Simulation summary

Nb₂V₃Al in P6₃/mmc, No. 194, titanium substituting for niobium, 1 in 12 by DFT (r2SCAN) => density of states N(E) averaged over approximately E_F ± 0.4 eV 1.063 states/eV per atom
beta-NiMn, arsenic substituting for nickel, 1 in 16 by DFT (r2SCAN) => density of states N(E) averaged over approximately E_F ± 0.4 eV 0.493 states/eV per atom, near-E_F spin polarization -37.56 %, net spin magnetic moment per cell 75.12 μ_B, highest spin moment of any atom 3.861 μ_B
Zr3NbCo8 in R3m, Ta substituting for Zr (next to 12 Co, 1 Nb and 3 Zr), 16.7% Ta by r²SCAN+rVV10 => density of states N(E) averaged over approximately E_F ± 0.4 eV 1.237 states/eV per atom
Pt₂Ge in P31m, No. 157, gallium substituting for platinum (11-fold site), 1 in 18 by DFT (r2SCAN) => density of states N(E) averaged over approximately E_F ± 0.4 eV 0.194 states/eV per atom
La₂IrRhP₂O₂ in P4̄m2, No. 115, indium substituting for rhodium, 1 in 4 by SOGGA11 => density of states N(E) averaged over approximately E_F ± 0.4 eV 0.402 states/eV per atom
CuNiP in F-43m, Zn substituting for Ni, 1 in 8 by DFT (LDA) => density of states N(E) averaged over approximately E_F ± 0.4 eV 0.560 states/eV per atom
Zn₇Al in C2/m, No. 12, neutral interstitial hydrogen atom, 32-atom cell by hybrid DFT (HSE06) (remark: doubtful) => density of states N(E) averaged over approximately E_F ± 0.4 eV 0.273 states/eV per atom
YbNi5 in P6/mmm by PBEsol+SOC (remark: 4f moments left out) => density of states N(E) averaged over approximately E_F ± 0.4 eV 1.454 states/eV per atom, highest spin moment of any atom 0.443 μ_B, maximum absolute local orbital moment 0.043 μ_B
TaVCo in P4/nbm, No. 125 by TM => density of states N(E) averaged over approximately E_F ± 0.4 eV 1.081 states/eV per atom
Ca₂AuGa in Fm3̄m, No. 225, silicon substituting for gallium, 1 in 8 by DFT (r2SCAN) => density of states N(E) averaged over approximately E_F ± 0.4 eV 0.545 states/eV per atom
Cu in C2/m by r²SCAN+rVV10 => density of states N(E) averaged over approximately E_F ± 0.4 eV 0.274 states/eV per atom
Hf2TiSe3Te3 in P3m1, neutral Te vacancy (site 1 of 3), 36-atom cell by r²SCAN+D3(BJ) => density of states N(E) averaged over approximately E_F ± 0.4 eV 0.321 states/eV per atom